Calculated properties

Task: estimate the BEEF-vdW result for AuCsH3 (space group No. 139) (remark: doubtful).
Answer: electron effective mass m* 0.45 m0

Task: estimate the PET-OMat-S (machine-learned potential) result for Nb2Ru3Cu3 (space group No. 164).
Answer: arithmetic mean of the Voigt and Reuss shear moduli 72.09 GPa, Young's modulus (Voigt–Reuss–Hill average) 191.6 GPa, C11 296.6 GPa, C12 151.3 GPa, C13 120.5 GPa and C33 303.6 GPa